Simulation summary

hexagonal SiC (space group P63mc), germanium replacing silicon at the carbon-core 90° Shockley partial basal dislocation, 4H polytype, Burgers vector 1/3⟨1-100⟩, line along ⟨11-20⟩, glide plane (0001), core structure: glide set, with the double-period reconstruction, one defect per 12.3 Å of line by DFT-r2SCAN (remark: this method missed its lab check in Si) -> defect–dislocation binding energy for q = 0, positive for attraction 0.27 eV
cubic Si (space group Fd-3m), Ru on an interstitial site at the Shockley partial with a 90° angle between Burgers vector and dislocation line, Burgers vector 1/6⟨112⟩, line along ⟨110⟩, glide plane (111), core structure: glide set, with the double-period reconstruction, one defect per 15.4 Å of line by dielectric-dependent r2SCAN hybrid on r2SCAN geometries (remark: the same calculation in r2SCAN missed its lab check) -> defect–dislocation binding energy for q = 0, positive for attraction 0.52 eV
cubic GaAs (space group F-43m), As-site S at the Ga core of the vacancy-type Frank partial dislocation, partial with b = 1/3⟨111⟩ bounding a (111) stacking fault, ξ ∥ ⟨110⟩, lowest-energy core of those found, 1 defect per 16.0 Å of line length by DFT-r2SCAN (remark: this method missed its lab check in Si; includes the potential of a charged line, which depends on the cell) -> defect–dislocation binding energy for q = +1, positive for attraction 0.45 eV